- Ni2SbAs3 in Pm: DFT-r2SCAN mean interband ε2 from 800 to 2500 nm 25
- hexagonal YCo3Si2 in #191: DFT-r2SCAN states at the Fermi level per eV per atom of its element (Y 4d) 0.23, states at the Fermi level per eV per atom of its element (Co 3d) 0.51, states at the Fermi level per eV per atom of its element (Si 3p) 0.19
- Cs6Br5Cl in C2/m: r2SCAN+rVV10 mean Bader basin volume (Cs) 40.9 Å³, mean Bader basin volume (Br) 48.3 Å³, mean Bader basin volume (Cl) 41.0 Å³
- rhombohedral K6PaO6 in #148: DFT-r2SCAN elastic constant (C15) -4.8 GPa
- SrPt2In3 in Cmcm: DFT-r2SCAN permittivity at 633 nm (ε1) 0.06, permittivity at 633 nm (ε2) 20
- tetragonal HfNi2Si2 in #139: DFT-r2SCAN colour CIELAB (L*) 72, colour CIELAB (a*) -1, colour CIELAB (b*) 4, colour CIELAB (C*) 4
- Ba2SnAs2 in P21/c: r2SCAN + SOC valence spin splitting 0.00 meV, valence spin splitting coefficient α 0.00 eV Å, conduction spin splitting 0.00 meV, conduction spin splitting coefficient α 0.00 eV Å
- monoclinic Ni4Au2Si7 in #12: DFT-r2SCAN elastic constant (C44) 81.7 GPa, elastic constant (C55) 78.4 GPa, elastic constant (C66) 47.6 GPa, elastic constant (C15) -12.6 GPa, elastic constant (C25) -22.1 GPa, elastic constant (C35) 31.3 GPa
- Sr2Pd2Ag in Immm: DFT-r2SCAN interband ε2 (3 eV) 7.0, interband ε2 (5 eV) 4.5
- orthorhombic Ba4Mn3O7(BO3) in #38: r2SCAN+U shifted to the HSE06 gap refractive index at long wavelengths 2.07, electronic permittivity 4.27, refractive index at 589 nm 2.16, birefringence at long wavelengths 0.053, birefringence at 589 nm 0.055, onset of direct absorption at 1 per μm 2.89 eV
- Ti2Fe5SiB2 in P4/mbm: DFT-r2SCAN largest spin moment within a sphere 0.57 μB
- orthorhombic NiIrGe2 in #26: DFT-r2SCAN interband ε2 (3 eV) 17, interband ε2 (5 eV) 12
- tetragonal CsNdS4 in #125: r2SCAN+rVV10 electron density of states mass 2.0 m_e, effective density of conduction states at 300 K 7.1e+19 per cm³, distance to the next conduction band 0.44 eV, hole mass 0.51 m_e, hole density of states mass 1.2 m_e, effective density of valence states at 300 K 3.4e+19 per cm³
- rhombohedral PmCoH6 in #166: DFT-HSE06 (remark: 4f levels left out) calculated least direct gap 3.54 eV
- Mg2InSn3 in Cmmm: DFT-r2SCAN width of hyperbolic range 0.00 eV, mean interband ε2 from 800 to 2500 nm 61
- BaYPt10 in Pmmm: DFT-r2SCAN volume 18.7 Å³ per atom
- orthorhombic SrLaO2I in #63: r2SCAN+rVV10 electron density of states mass 1.8 m_e, effective density of conduction states at 300 K 6.1e+19 per cm³, distance to the next conduction band 0.07 eV, hole mass 2.4 m_e, hole density of states mass 8.1 m_e, effective density of valence states at 300 K 5.7e+20 per cm³
- hexagonal Zr3Al3C5 in #194: DFT-r2SCAN elastic constant (C11) 433 GPa, elastic constant (C12) 115 GPa, elastic constant (C13) 94.4 GPa, elastic constant (C33) 382 GPa, elastic constant (C44) 178 GPa
- tetragonal AlAsO4 in #82: DFT-r2SCAN mean Bader charge (Al) 2.59 e, mean Bader charge (As) 2.96 e, mean Bader charge (O) -1.39 e
- monoclinic K2BiF8 in #12: DFT-r2SCAN volume 18.3 Å³ per atom
- orthorhombic Ti3PdO in #63: DFT-r2SCAN mean Bader basin volume (Ti) 11.3 Å³, mean Bader basin volume (Pd) 24.2 Å³, mean Bader basin volume (O) 10.0 Å³
- K2UNpS6 in P21/c: DFT-HSE06 calculated band gap 1.45 eV
- orthorhombic WAlB in #63: DFT-r2SCAN mean Bader charge (W) -0.52 e, mean Bader charge (Al) 1.49 e, mean Bader charge (B) -0.98 e
- LaNiRhAl2 in P4/nmm: DFT-r2SCAN field gradient Vzz (La) -1.59 ×10²¹ V/m², field gradient's asymmetry (La) 0.00, quadrupole coupling size (La) 7.92 MHz, highest NQR line (La) 1.70 MHz, field gradient Vzz (Ni) -1.04 ×10²¹ V/m², field gradient's asymmetry (Ni) 0.00